First-principles data

Crystal	Symmetry	Case	Theory	Result
ordered Mg₀.₂Cd₀.₈Se	R3m	evaluated at temperature T = 300 K	r2SCAN+rVV10	phonon frequency below which 50% of the heat is carried 29 1/cm; phonon frequency below which 90% of the heat is carried 82 1/cm
Cu3AsSe4	P-43m	-	r2SCAN meta-GGA	electron–phonon mass-enhancement parameter λ 0.32; percentage of the electron-phonon coupling constant λ from the three lowest branches 22 %; critical temperature for superconductivity 0.00 K; Tc^aniso 0.00 K; renormalized Sommerfeld coefficient γ0(1 + λep) 7.8 mJ/(K² mol of formula units); N(EF) for both spins 0.31 per eV per atom